{"formula": "the gas-phase abstraction Co(tmeda)Cl2 + CH3 → Co(CH3N(CH2)CH2CH2N(CH3)CH3)Cl2 + CH4", "case": "tmeda: tetramethylethylenediamine", "xc": "ωB97X-D3(BJ)", "remark": "spin-contaminated", "entropy change from separated reactants to the triplet-path TS at 298 K and 1 bar [J/(mol K)]": -146.2, "vibrational zero-point energy of the triplet transition state relative to that of the isolated reactants [kJ/mol]": -3.0}
{"formula": "amorphous In-Ga oxide (In:Ga = 3:1)", "case": "In atom (bonded to 6 O; 3.91 Å from the defect) at interstitial H (charge -1; as H on metal; nearest metals In at 1.8 Å, In at 1.9 Å, Ga at 2.8 Å, In at 3.1 Å and In at 3.4 Å)", "xc": "r2SCAN meta-GGA", "remark": "not checked against measurements; a learned potential made the glass; usually not the lowest form at this charge; without the cell's charged background, about 0.2 eV higher per unit of positive charge; with the core hole its sign may differ", "initial-state ΔBE(In 1s) vs. the In mean in the defect-free film [eV]": -0.03, "initial-state indium 1s core-electron binding energy minus that of the same atom without the defect [eV]": -0.05}
{"formula": "SiH3N(CH3)2* on Si-terminated TaSi2(10-12) precovered with 11.8 Si*/nm²", "case": "supercell area of 1.53 nm²", "xc": "RPBE//rev-vdW-DF2", "remark": "the same calculation in rev-vdW-DF2 missed its lab check on clean surfaces; an adsorbed state may be short-lived; it binds differently on the clean surface", "adsorption energy penalty vs. the clean surface (positive = weaker binding) [eV]": 0.41}
{"formula": "reaction Ti(N(CH3)2)3(Cp)* → Ti(CH3NCH2)(N(CH3)2)2(Cp)* + H* on Si-terminated C54-TiSi2(111) precovered with 2.8 (Cp) per nm²", "case": "supercell area of 1.82 nm²", "xc": "harmonic transition-state theory on rev-vdW-DF2", "remark": "this method missed its lab check on clean surfaces' barriers; may be too fast, as any rise to the separated fragments isn't counted", "log10(kf/s⁻¹) at 200 °C": 1.8, "log10(kf/s⁻¹) at 300 °C": 3.5, "log10(kf/s⁻¹) at 400 °C": 4.6, "log₁₀ of the reaction probability per gas-surface collision at 300 °C, without blocking by the layer": -9.1}
{"formula": "cyclo[CCH2CH2CHCHCHCH2CH]* + O* → cyclo[CCH2CH2CCHCH2CHCH]* + OH* on Ir(100)", "xc": "harmonic transition-state theory on r2SCAN+rVV10//rev-vdW-DF2", "remark": "the same calculation in rev-vdW-DF2 missed its lab check on barriers", "log10 of the forward rate coefficient in s⁻¹ per surface site at 200 °C, for unit coverages of the reactants": 5.7, "log10 of the forward rate coefficient in s⁻¹ per surface site at 300 °C, for unit coverages of the reactants": 6.9, "log10 of the forward rate coefficient in s⁻¹ per surface site at 400 °C, for unit coverages of the reactants": 7.7, "log10 of the site-normalized backward rate constant in s⁻¹ at unit coverages, 300 °C": 1.6}
{"formula": "Si–N bond-breaking reaction of Si(NH2)2(OH)-N(SiH3)2 (a cluster representing silicon nitride) with F⁻ and NH4⁺ in water", "case": "associative mechanism, not the lowest pathway located, 3 additional explicit waters, preformed etchant complex at 1 mol/L", "xc": "r2SCAN-D4/SMD//B3LYP-D4", "remark": "this method missed its lab check; ωB97M-V's Si-N barriers are far below those from measured etch rates", "Gibbs free energy of activation ΔG‡ at 25 °C for the greatest climb from the reactants or any previously reached minimum [kJ/mol]": 84.4}
{"formula": "Hf diffusion along the Σ7 (21-30)[0001] symmetric tilt grain boundary in hcp Ru", "xc": "r2SCAN meta-GGA", "remark": "this method missed its lab check; may depend on the cell's width", "Em(Hf_Ru–V_Ru) along [0001] [eV]": 2.61, "Em(Hf_i) along [0001], interstitial or interstitialcy [eV]": 3.29}
{"formula": "gas-phase dissociation CrCp(CO)(NO) → CrCp(NO) + CO", "xc": "ωB97M-V//ωB97X-D3(BJ)", "remark": "not checked against measurements; spin-contaminated; a ground state's spin is unsure", "bond dissociation energy at 0 K [eV]": 1.21}